DFT results

## Ti2Mn2IrPtAl2 (space group P-4m2)
DFT-r2SCAN results
V_zz(Ir): -2.81 ×10²¹ V/m²
asymmetry parameter of the electric field gradient at Ir: 0.00

## wurtzite zinc oxide, Re-for-Zn substitution, at the chemical potential limit most favorable to the defect
r2SCAN with HSE06 band edges results
formation energy E_f of the defect with charge +4 for a Fermi level at the top of the valence band: -3.43 eV
formation energy E_f of the defect with charge +3 for a Fermi level at the top of the valence band: -3.09 eV

## chalcopyrite magnesium germanium phosphide (001)/tetragonal AlInAs2(001) [zincblende (100)] junction
r2SCAN+rVV10 results
dipole at the interface: -0.43 eV

## cubic LiMnIrH6 (space group F-43m)
DFT-r2SCAN results
Weiss constant θ: -186 K

## cubic lead selenide (111)/trigonal CaMg2As2(0001) heterojunction
r2SCAN+rVV10 with HSE06 band edges results
remark: this method missed its lab check
valence band step from CaMg2As2 to PbSe: -0.07 eV
conduction band step from CaMg2As2 to PbSe: -1.76 eV

## monoclinic VCoSi (space group P2_1/m)
DFT-r2SCAN results
barycentre of the filled part of the V 3d band referenced to the Fermi energy: -2.03 eV

## CsCo2Se2 (space group I4/mmm)
DFT-HSE06 results
theoretical electronic band gap: 1.37 eV

## hexagonal Ba3Co(CN)3 (space group P6_3/m), for T = 300 K
DFT-r2SCAN results
median lifetime of heat-carrying phonons along the direction of lowest thermal conductivity: 22 ps

## CaMn2Ga9 (space group P6/mmm)
DFT-r2SCAN results
T_MF: 607 K
Weiss constant θ: -202 K
spin wave (SW) bandwidth W_SW: 331 meV
spin-wave velocity v_sw (maximum): 88 km/s

## Ba6PdPtAg2 (space group P21/c)
DFT-r2SCAN results
V_zz(Pt): -3.47 ×10²¹ V/m²
asymmetry parameter of the electric field gradient at Pt: 0.85

## orthorhombic AgCuPtO4 (space group Imma)
DFT-r2SCAN results
Curie temperature: 84 K
T_MF: 95 K
Weiss constant θ: 95 K

## hexagonal calcium zinc oxysulfide (CaZnOS) (space group P6_3mc), hole carriers
HSE06 with spin–orbit coupling results
S (600 K, doping 1e+18 cm⁻³): 657 uV/K
S (600 K, doping 1e+19 cm⁻³): 459 uV/K
S (600 K, doping 1e+20 cm⁻³): 268 uV/K
S (600 K, doping 1e+21 cm⁻³): 105 uV/K

## Nb2MnRh3 (space group Cmmm)
r2SCAN with spin–orbit coupling results
magnetocrystalline anisotropy constant: 0.11 MJ/m³
MAE: 0.063 meV per magnetic atom
magnetocrystalline anisotropy field μ₀H_A: 1.0 T
magnetic hardness parameter κ: 1.39
upper limit of the energy product: 14 kJ/m³

## Fe2Co5AlB2 (space group P4/mbm)
r2SCAN with spin–orbit coupling results
magnetocrystalline anisotropy constant: 0.42 MJ/m³
MAE: 0.038 meV per magnetic atom
magnetocrystalline anisotropy field μ₀H_A: 0.87 T
magnetic hardness parameter κ: 0.60
upper limit of the energy product: 298 kJ/m³

## HfTiFe4 (space group P-3m1)
r2SCAN with spin–orbit coupling results
hafnium orbital moment m_orb for S ∥ c: -0.044 μB
orbital magnetic moment of hafnium with spins along the a axis: -0.037 μB
orbital magnetic moment of titanium with spins along the a axis: -0.024 μB

## tetragonal SrFe2P2 (space group I4/mmm)
r2SCAN with spin–orbit coupling results
magnetocrystalline anisotropy constant: 0.076 MJ/m³
MAE: 0.021 meV per magnetic atom

## rhombohedral ZnSnAsP (space group R3m)
DFT-r2SCAN results
rms thermal displacement of P atoms parallel to c at 298 K: 0.102 Å
root-mean-square displacement of phosphorus perpendicular to the c axis at 298 K: 0.096 Å

## orthorhombic YNi6Pd6 (space group Immm)
r2SCAN with spin–orbit coupling results
magnetocrystalline anisotropy constant: 0.88 MJ/m³
MAE: 0.16 meV per magnetic atom
magnetocrystalline anisotropy field μ₀H_A: 5.8 T
magnetic hardness parameter κ: 2.74
upper limit of the energy product: 29 kJ/m³

## monoclinic MgSiAsP (space group Cc), Gd-for-Mg substitution
r2SCAN with HSE06 band edges results
remark: 4f levels left out
ε(0/+) − E_v: 1.82 eV
E_c − ε(0/+): 0.04 eV

## rhombohedral Cu3VTe3S (space group R3m)
HSE06 with spin–orbit coupling results
intrinsic conductivity per unit relaxation time (σ/τ) at T = 600 K: 0.00060 ×10¹⁸ per Ω m s
intrinsic conductivity per unit relaxation time (σ/τ) at T = 900 K: 0.027 ×10¹⁸ per Ω m s

## stannite Ag2CdGeSe4 (space group I-42m), Se vacancy
DFT-HSE06 results
ε(0/2+) − E_v: 0.22 eV
E_c − ε(0/2+): 0.66 eV

## hexagonal Ca3As2P (space group P-62m)
r2SCAN+rVV10 shifted to the HSE06 gap results
α_direct at λ = 589 nm: 4.0 per μm

## trigonal Zr3Fe8Ga (space group P3m1)
r2SCAN with spin–orbit coupling results
magnetocrystalline anisotropy constant: 0.16 MJ/m³
MAE: 0.021 meV per magnetic atom

## rhombohedral BaIrCuGa (space group R3m), iridium-193 Mössbauer spectra
DFT-r2SCAN results
electric quadrupole splitting at the iridium nucleus: 4.41 mm/s
V_zz(Ir): 28.6 ×10²¹ V/m²
asymmetry parameter of the electric field gradient at Ir: 0.00

## orthorhombic Pt5Cu2Au (space group Pbam)
DFT-r2SCAN results
V_zz(Au): -8.23 ×10²¹ V/m²
asymmetry parameter of the electric field gradient at Au: 0.00
size of the Au NMR quadrupolar coupling C_Q: 109 MHz
highest pure quadrupole resonance frequency of gold: 54.5 MHz

## monoclinic lithium propionate (C3H5LiO2) (space group P2_1/c), hole carriers
HSE06 with spin–orbit coupling results
remark: The holes are so heavy that they may hop rather than move in bands, which the calculation assumes
maximum power factor per unit relaxation time (PF/τ) at 300 K: 5.2 ×10¹⁰ W/(m K² s)
maximum power factor per unit relaxation time (PF/τ) at 600 K: 5.8 ×10¹⁰ W/(m K² s)
maximum power factor per unit relaxation time (PF/τ) at 900 K: 6.2 ×10¹⁰ W/(m K² s)

## Ba2DySbO6 (space group Fm-3m), W on Sb's site, in the growth that favours it most
r2SCAN with HSE06 band edges results
remark: further charges may be stable
ΔH_f (E_F = E_VBM + E_g/2): -0.73 eV

## monoclinic yttrium metaphosphate (YP3O9) (space group Cc)
DFT-r2SCAN results
rms displacement u_rms of O along [100] at T = 298 K: 0.127 Å
root-mean-square displacement of oxygen atoms along b at 298 K: 0.129 Å
rms thermal displacement of O atoms parallel to c at 298 K: 0.130 Å

## orthorhombic Ag3AuIn (space group Pnma), gold-197 Mössbauer spectra
DFT-r2SCAN results
electric quadrupole splitting at the gold nucleus: -0.12 mm/s

## monoclinic Cs8Au3I4 (space group C2/m)
r2SCAN+rVV10 shifted to the HSE06 gap results
Δn(589 nm): 0.104
photon energy hν at the 1 per micron onset of direct absorption: 0.57 eV

## tetragonal Sr5AgZn2 (space group I4/mcm)
DFT-r2SCAN results
unscreened plasma frequency: 1.93 eV
root-mean-square Fermi velocity: 2.54 ×10⁵ m/s
product of resistivity and mean free path: 36.9 ×10⁻¹⁶ Ω m²
lowest free-carrier plasma energy: 1.43 eV
maximum plasma frequency: 2.14 eV
electrical resistivity times electron mean free path (ρ·λ) for transport along the best axis: 31.5 ×10⁻¹⁶ Ω m²

## hexagonal CaAuSb (space group P6_3mc)
r2SCAN with spin–orbit coupling results
remark: The undoped crystal's own electrons and holes change the coefficient by 10 μV/K or more up to 10²⁰ per cm³ at 300 K, up to 10²⁰ at 600 K and up to 10²⁰ at 900 K, and the second set's often at heavier doping and lower temperature too. Those values, of which some even have their sign reversed, hang on the overlap, and on giving electrons and holes the same relaxation time. r2SCAN can close a real gap
intrinsic S at T = 300 K (DOS scattering model): -4 uV/K
intrinsic S at T = 600 K (DOS scattering model): -7 uV/K
intrinsic S at T = 900 K (DOS scattering model): 5 uV/K